formula & symmetry & system & method & remark & result \\
\hline
monoclinic Ni₅PtMn₄ & C2/m, monoclinic & - & SevenNet-0 (machine-learned potential) & - & ΔHf -0.10 eV atom⁻¹ \\
monoclinic Pb₃Ca₂O₈ & C2/m, monoclinic & - & TM & - & calculated bandgap energy 1.38 eV \\
tetragonal GeSeS & P4̄m2, tetragonal & - & rev-vdW-DF2 & doubtful: the cell is unstable against strain in DFT & bulk modulus K 32 GPa \\
tetragonal ZnAuAgSiS₄ & I4̄, tetragonal & (001)-plane biaxial strain: -1% & DFT (PBEsol) & - & strain-induced change in total energy 0.900 meV per atom; average in-plane normal stress (+ tensile, − compressive) -0.672 GPa \\
ZrSn2Se6 & P-31c & on the lattice of ZrSn2S6 & DFT (LDA) & - & DOS near EF (about ±0.4 eV) 0.328 states/eV per atom \\
triclinic CoCdMgAs₂O₈ & P1, triclinic & (001)-plane biaxial strain: +0.8% & hybrid DFT (HSE06) & - & maximum atom-resolved spin moment 2.734 μB \\
monoclinic Cr₂V₂C₃ & C2/m, monoclinic & (001)-plane biaxial strain: +1.5% & DFT (r2SCAN) & - & DOS near EF (about ±0.2 eV) 0.666 states/eV per atom; strain-induced change in total energy 6.737 meV per atom; average in-plane normal stress (+ tensile, − compressive) 7.299 GPa \\
Hf2CoCu3Al2 & P3m1 & -1.6% uniaxial strain along [11-20] & GAM & - & DOS near EF (about ±0.2 eV) 0.571 states/eV per atom; strain-induced change in total energy 2.343 meV per atom; axial stress under uniaxial loading (tensile positive) -2.995 GPa \\